Computed values

* wurtzite MgTe (P63mc), -1% uniaxial strain along [11-20]: HLE16 one-third of the trace of the high-frequency dielectric tensor 4.312, zero-frequency electronic refractive index (directional average) 2.076
* MgCd4ZnSe6 (P3m1, No. 156): DFT (PBEsol) (remark: doubtful) one-third of the trace of the high-frequency dielectric tensor 7.078, isotropic average of the lattice thermal conductivity tensor at 300 K 4.289 W/mK, lattice thermal conductivity perpendicular to the c axis at 300 K 4.703 W/mK, κL,c(300 K) 3.461 W/mK, directionally averaged lattice thermal conductivity at 300 K without isotope scattering 4.374 W/mK
* Al4As3Sb (R3m, No. 160): DFT (PBEsol) (remark: doubtful) one-third of the trace of the high-frequency dielectric tensor 10.28, zero-frequency electronic refractive index (directional average) 3.207
* RbBa2TaO5 (Immm), on the lattice of RbSr2TaO5: r²SCAN+D3(BJ)-ATM one-third of the trace of the high-frequency dielectric tensor 4.001, zero-frequency electronic refractive index (directional average) 2.000
* NaHTe (P2_1/m, No. 11): DFT (PBEsol) one-third of the trace of the high-frequency dielectric tensor 4.942, zero-frequency electronic refractive index (directional average) 2.223
* Cd2Mg2SSe3 (P3m1): DFT (PBEsol) (remark: doubtful) one-third of the trace of the high-frequency dielectric tensor 5.731, zero-frequency electronic refractive index (directional average) 2.394
* Cs2Na2Mg4SbAs3 (I4mm, No. 107), -2.4% isotropic strain within the (001) plane: DFT (PBEsol) (remark: doubtful) one-third of the trace of the high-frequency dielectric tensor 7.559, zero-frequency electronic refractive index (directional average) 2.749
* CsKLi2Cl4 (Cmmm, No. 65): HLE16 one-third of the trace of the high-frequency dielectric tensor 2.052, zero-frequency electronic refractive index (directional average) 1.433
* Cs2Al2SeS3 (Pm): DFT (PBEsol) one-third of the trace of the high-frequency dielectric tensor 3.429, zero-frequency electronic refractive index (directional average) 1.852
* Sr2Hf3O8 (C2/m, No. 12): DFT (PBEsol) one-third of the trace of the high-frequency dielectric tensor 3.829, zero-frequency electronic refractive index (directional average) 1.957
* In2WO6 (P-31m, No. 162): DFT (PBEsol) one-third of the trace of the high-frequency dielectric tensor 6.131, zero-frequency electronic refractive index (directional average) 2.476, signed birefringence (nε − nω) 0.081
* InTaF6 (Fm-3m, No. 225): DFT-LDA one-third of the trace of the high-frequency dielectric tensor 2.200, zero-frequency electronic refractive index (directional average) 1.483, signed birefringence (nε − nω) 0.000
* Sr3CaSn2O8 (Pm): DFT (PBEsol) one-third of the trace of the high-frequency dielectric tensor 4.040, zero-frequency electronic refractive index (directional average) 2.010
* Cu2GaAlSeS3 (P1, No. 1): DFT (PBEsol) (remark: doubtful) one-third of the trace of the high-frequency dielectric tensor 8.248, zero-frequency electronic refractive index (directional average) 2.872
* Bi2InSe4Cl (C2/m, No. 12): DFT (PBEsol) (remark: doubtful) one-third of the trace of the high-frequency dielectric tensor 13.81, zero-frequency electronic refractive index (directional average) 3.716
* Cs2SrCdCl6 (Fm-3m, No. 225): DFT-LDA one-third of the trace of the high-frequency dielectric tensor 2.979, zero-frequency electronic refractive index (directional average) 1.726, signed birefringence (nε − nω) 0.000
* NaBiS2 (I41/amd): r2SCAN meta-GGA (remark: doubtful) one-third of the trace of the high-frequency dielectric tensor 9.463, zero-frequency electronic refractive index (directional average) 3.076
* Zn3SeTeS (Cc, No. 9): DFT (PBEsol) (remark: doubtful) one-third of the trace of the high-frequency dielectric tensor 7.645, zero-frequency electronic refractive index (directional average) 2.765
* BaSrZrPdO6 (F-43m, No. 216): DFT-LDA one-third of the trace of the high-frequency dielectric tensor 6.454, zero-frequency electronic refractive index (directional average) 2.541, signed birefringence (nε − nω) 0.000
* CuAgAl2O4 (P-3m1, No. 164), superlattice, 2/2 stacking: DFT (PBEsol) one-third of the trace of the high-frequency dielectric tensor 5.813, isotropic average of the lattice thermal conductivity tensor at 300 K 36.71 W/mK, lattice thermal conductivity perpendicular to the c axis at 300 K 42.51 W/mK, κL,c(300 K) 25.09 W/mK, directionally averaged lattice thermal conductivity at 300 K without isotope scattering 37.15 W/mK, zero-frequency electronic refractive index (directional average) 2.411
* BaPdO3 (P6_3/mmc, No. 194): r2SCAN meta-GGA one-third of the trace of the high-frequency dielectric tensor 5.338, zero-frequency electronic refractive index (directional average) 2.310
* K5AuP2 (R-3m, No. 166): DFT (PBEsol) (remark: doubtful) one-third of the trace of the high-frequency dielectric tensor 6.116, zero-frequency electronic refractive index (directional average) 2.473
* KTlAgTaSe4 (I222, No. 23): r2SCAN meta-GGA one-third of the trace of the high-frequency dielectric tensor 6.492, zero-frequency electronic refractive index (directional average) 2.548
* ZnHfO3 (R3c, No. 161): DFT (PBEsol) one-third of the trace of the high-frequency dielectric tensor 4.831, zero-frequency electronic refractive index (directional average) 2.198, signed birefringence (nε − nω) -0.032